Simulation summary

When Al,H-codoped polar orthorhombic Hf0.5Zr0.5O2 (Pca2₁) with Al on 3.12% of cation sites and H on 1.56% of anion sites (zero pressure, one Zr16Hf15AlO63H SQS) is calculated with GGA-PBEsol (remark: not checked against measurements), the mean electronic dielectric constant is 5.31. We ran harmonic transition-state theory on RPBE//rev-vdW-DF2 on the reaction MoO2(acac)2* → MoO2(acac)* + acac* on Mo(110) precovered with 9.1 NH per nm² (1.75 nm² cell, acac: acetylacetonate) (remark: the layer rearranges into a higher form than its reference, and a lower one may exist; the layer has a lower arrangement that the search missed; the barrier may be too high, as the path starts above the reactants' lowest state; only an estimate, as no saddle converged; may be too fast, as any rise to the separated fragments isn't counted) and found that its log10 of the forward rate constant in s⁻¹ at 200 °C is -7.9, its log10 of the forward rate constant in s⁻¹ at 300 °C is -4.0 and its log10 of the forward rate constant in s⁻¹ at 400 °C is -1.3. When the niobium–vacancy complex (Nb_Zr–v_O) in monoclinic zirconia (charge +2, spin 1/2, on the O site with 3 Zr at a mean 2.09 Å, about C1 symmetry, nucleus: Nb with 6 O at 1.93 to 2.24 Å, part of the defect and with the most spin) is calculated with DD-PBE0 on HSE06 geometries (remark: transition-metal guests' couplings missed their lab check; the orbital term is left out, and may be large), the axial part (A∥ − A_iso)/2 of the niobium-93 hyperfine tensor is -87.4 MHz. When the reaction Si-O + H2S → Si-SH + H-O of one molecule with one Si-O bond in La2Si2O7 in the amorphous state (for one 1.61 Å Si–O bond chosen for a low-energy transition state, attacked Si bonded to 4 O, leaving O bonded to 1 Si and 2 La at 99° and 109° to that bond) is calculated with transition-state theory on r2SCAN+rVV10 (remark: not checked against measurements; a learned potential made the glass; other bonds change too; includes the molecule's move from another atom, where it may react more easily; the attacked bond doesn't fully break; no tunnelling or back reaction), the base-10 logarithm of the ZPE-inclusive rate prefactor in s⁻¹ at 25 °C is 14.4, the base-10 logarithm of the ZPE-inclusive rate prefactor in s⁻¹ at 400 °C is 13.6 and the base-10 logarithm of the ZPE-inclusive rate prefactor in s⁻¹ at 900 °C is 13.4. When the band of the antisymmetric deformation of GeH3 bonded to Si (4 modes per cell) at the reacting site after the step Ge2H6(g) → GeH3* + GeH3* (at two top atoms that face each other across a trough (bare Si and bare Si)) on otherwise H-covered Si(110) (1.3 nm² cell) is calculated with r2SCAN+rVV10 (remark: the product may have lower forms), the harmonic band position averaged over modes with intensities as weights is 875 cm⁻¹ and the harmonic band position after H → D exchange is 622 cm⁻¹. When a free-standing HfO2 slab (parent phase: tetragonal P42/nmc, orientation: (101), cation layers: 8) ((a, b, c) = (3.6, 3.6, 5.2) Å for indexing, 2:1 F-for-O exchange on both faces, 4 O replaced per face per 45 Å² cell) is calculated with one-shot HSE06 on r2SCAN+rVV10 orbitals and geometries (remark: this method missed its lab check; it may have no barrier to the lower form; only metastable; the k-mesh can miss a band edge), the ionization energy from the bulk VBM at the surface with the higher vacuum level is 10.71 eV and the depth of the bulk valence band maximum below the lower of the two surface vacuum levels is 10.66 eV. We ran r2SCAN on r2SCAN+rVV10 geometries on a C atom (in C5HF6O2; bonded to 3 F and C; one of 2 alike) of reacted hexafluoroacetylacetone (enol) (split into C5HF6O2 (on In) and H (on O)) on surface-fluorinated bixbyite In2O3(111) (3.4 F_br/nm²) (coverage 0.56 × 10¹⁴ cm⁻²) (remark: other products may be lower) and found that its ground-state Bader charge of C is 1.87 e, its Bader charge on C in the core-hole state, including the charge of the hole is 0.91 e, its adsorbate's uptake of Bader electrons in response to core ionisation (overstates the charge transfer) is 0.12 and its initial-state C 1s CLS range over like atoms (max − min) is 0.33 eV. We ran r2SCAN meta-GGA on an O atom (bonded to 2 In and 2 Zn; 3.01 Å from the defect) at an O vacancy (charge 0; the missing O was bonded to 1 In, 1 Ga and 2 Zn; nearest metals Ga at 1.6 Å, Zn at 1.7 Å, In at 2.1 Å, Zn at 2.6 Å and Ga at 3.3 Å) in amorphous In-Ga-Zn oxide (In:Ga:Zn = 1:1:4) (remark: such values missed their lab check; a learned potential made the glass) and found that its NQCC C_Q for ¹⁷O is -2.25 MHz and its asymmetry parameter η of the electric field gradient tensor is 0.75.